- rhombohedral ordered Ge0.5Si0.5C (R3m): PBEsol lattice constant a 3.155 Å, cell length c 15.46 Å, ρ_calc 4.662 g cm⁻³, ⟨d_NN⟩ 1.905 Å, smallest separation between two non-hydrogen atoms 1.877 Å
- trigonal NbWMo2S8 (P3m1), substitutional Sc impurity at the Mo site (site 2 of 2), substituted fraction x = 1/6: PBE+D3(BJ) lattice constant a 3.224 Å, cell length c 23.84 Å, doped-site bond distance d_avg, averaged over the 6 nearest neighbours 2.522 Å, relative change in volume per atom 1.656 %
- orthorhombic ordered Ta0.25Nb0.75N (Imm2), substitutional Bi impurity at the Nb site (site 2 of 2), 16.7% Bi-doped: r2SCAN lattice constant a 3.018 Å, unit-cell edge length b 11.36 Å, cell length c 5.250 Å, doped-site bond distance d_avg, averaged over the 6 nearest neighbours 2.430 Å, relative change in volume per atom 5.656 %
- tetragonal ReMoO6 (P4mm), substitutional F impurity at the O site (next to 2 Re), 8.33% F-doped: PBEsol lattice constant a 5.335 Å, cell length c 3.835 Å, doped-site bond distance d_avg, averaged over the 2 nearest neighbours 2.014 Å, relative change in volume per atom 1.080 %
- MgPd6Au (P4/mmm), Ag substituting for Pd (next to 4 Au and 8 Pd), 1 in 24: PBEsol lattice constant a 3.917 Å, cell length c 7.852 Å, doped-site bond distance d_avg, averaged over the 12 nearest neighbours 2.794 Å, relative change in volume per atom 0.462 %
- orthorhombic HfZrWN3 (Imm2): PBE lattice constant a 3.162 Å, unit-cell edge length b 4.470 Å, cell length c 9.646 Å, ρ_calc 12.07 g cm⁻³, ⟨d_NN⟩ 2.199 Å, minimum interatomic distance 2.166 Å
- trigonal ordered Ge0.375Si0.625 (P3m1), substitutional Ga impurity at the Si site (site 3 of 5), substituted fraction x = 1/20: PBEsol lattice constant a 3.892 Å, cell length c 12.90 Å, doped-site bond distance d_avg, averaged over the 4 nearest neighbours 2.421 Å, relative change in volume per atom 0.372 %
- MgTiB4 (P6/mmm): LDA lattice constant a 3.010 Å, cell length c 6.697 Å, ρ_calc 3.647 g cm⁻³, ⟨d_NN⟩ 1.963 Å, minimum interatomic distance 1.738 Å
- TaW2C3 (Pm): r2SCAN lattice constant a 2.958 Å, unit-cell edge length b 2.851 Å, cell length c 7.827 Å, ρ_calc 14.98 g cm⁻³, ⟨d_NN⟩ 2.208 Å, average bond length from C to its 6 closest atoms 2.225 Å
- cubic LiSc2Pt (Fm-3m): r2SCAN lattice constant a 6.587 Å, ρ_calc 6.784 g cm⁻³, ⟨d_NN⟩ 2.852 Å, minimum interatomic distance 2.852 Å
- tetragonal BaIn4 (I4/mmm): PBEsol lattice constant a 4.945 Å, cell length c 12.01 Å, ρ_calc 6.748 g cm⁻³, ⟨d_NN⟩ 3.053 Å, minimum interatomic distance 2.803 Å
- orthorhombic ordered PbS0.75Se0.25 (Cmmm), substitutional Al impurity at the Pb site (next to 5 S and 1 Se), 6.25% Al doping, in-plane biaxial strain of +1.5%, (001) orientation (pseudocubic {110}): PBE lattice constant a 8.703 Å, unit-cell edge length b 12.31 Å, cell length c 4.199 Å, doped-site bond distance d_avg, averaged over the 6 nearest neighbours 2.646 Å, relative change in volume per atom -0.955 %
- hexagonal NiCu (P-6m2), substitutional Fe impurity at the Ni site, substituted fraction x = 1/18: PBE lattice constant a 2.511 Å, cell length c 4.175 Å, doped-site bond distance d_avg, averaged over the 12 nearest neighbours 2.532 Å, relative change in volume per atom 0.414 %
- RbLi2I3 (Immm): PBE lattice constant a 4.762 Å, unit-cell edge length b 6.214 Å, cell length c 14.76 Å, ρ_calc 3.651 g cm⁻³, ⟨d_NN⟩ 2.996 Å, average bond length from Rb to its 8 closest atoms 3.878 Å
- trigonal Cd2Hg3Zn3S8 (P3m1), substitutional Au impurity at the Zn site (site 2 of 3), 16.7% Au-doped: PBE lattice constant a 4.083 Å, cell length c 26.94 Å, doped-site bond distance d_avg, averaged over the 4 nearest neighbours 2.468 Å, relative change in volume per atom 0.740 %
- GeSi3 (P3m1), As substituting for Ge, 5.56% As: PBE lattice constant a 3.899 Å, cell length c 6.426 Å, doped-site bond distance d_avg, averaged over the 4 nearest neighbours 2.449 Å, relative change in volume per atom -0.020 %